An Al substitutional on W (AlW) in 2H-tungsten diselenide in P63/mmc, no. 194 was studied in HSE06, where its distance from the Al atom to its nearest neighbour, Se (charge 0) equals 2.52 Å, its displacement of the Al atom from the lattice site (charge 0) equals 0.05 Å, its distance from the Al atom to its nearest neighbour, Se (charge -2) equals 2.49 Å and its displacement of the Al atom from the lattice site (charge -2) equals 0.05 Å.